Simulation summary

The (001) surface of TiGe in Cmcm (12.8 Å film) was studied in r²SCAN+SOC, where its computed band gap Eg equals 0.00 eV. MgCs₂Br₂Cl₂ in I4/mmm was studied in HSE, where its computed band gap Eg equals 5.45 eV. Within GGA-PBEsol, the (010) face of Ba₄SbS₂ in Cmcm (14.6 Å film) is found to have a computed band gap Eg of 0.00 eV. The (110) face of Zn₂PtTa in P4mm (4.0 Å film) was studied in HSE03+SOC, where its computed band gap Eg equals 0.00 eV. ordered Sb₈Te₀.₅Se₂.₅ in P2/m was studied in HSEsol, where its computed band gap Eg equals 0.00 eV. Within HSE, Y6AuAg5 in P2/m is found to have a computed band gap Eg of 0.00 eV. Within r²SCAN, the (010) face of ordered Sc₂S₂.₅Se₀.₅ in C2/m (7.4 Å film) is found to have a computed band gap Eg of 1.80 eV. The (010) face of MnSbSe₂Br in Pnma (7.9 Å film) was studied in HSE (remark: not the ground state), where its computed band gap Eg equals 2.22 eV. Within HSE12s, the (110) face of AuPd₂Fe in P4/mmm (7.8 Å film) is found to have a computed band gap Eg of 0.00 eV. Within HISS, InAuSc in P6̄m2 is found to have a computed band gap Eg of 0.00 eV. CdNaRbO₂ in C2/c was studied in evGW@r²SCAN, where its computed band gap Eg equals 3.26 eV. The (110) face of PdRb₂F₃Cl in Amm2 (3.5 Å film) was studied in r²SCAN, where its computed band gap Eg equals 2.48 eV. Within GGA-PBEsol, the (110) surface of PdAsO4 in I41md (9.2 Å film) (remark: doubtful: the gap is so narrow that the bands may be crossed or inverted) is found to have a computed band gap Eg of 0.12 eV. Within HSE06+D3, a sheet of Sn2S3Te in C2/m (1 layer) is found to have a computed band gap Eg of 1.33 eV. PdZnIr₂La₂ in C2/m was studied in GGA-PBEsol, where its computed band gap Eg equals 0.00 eV. Within HSE, the (010) face of AlCo₃Mn₂ in Cmmm (17.8 Å film) is found to have a computed band gap Eg of 0.00 eV.